formula  system  functional  remark  relative energy of the upright or heaped isomer with respect to the flat-lying isomer [eV]
5-atom zinc nucleus on the clean TiN(100) surface  prior to any reaction with the substrate  DFT (PBEsol)  the same calculation in r2SCAN+rVV10 missed its lab check; a larger cell may hold a lower, longer shape  -0.05
Pd_5/Si(100)-p(2×2), clean, asymmetric dimers  prior to any reaction with the substrate  rev-vdW-DF2  the same calculation in r2SCAN+rVV10 missed its lab check; an atom lies within the surface; rests on an intact structure that is metastable against reacting with the surface; the flat form isn't level  0.23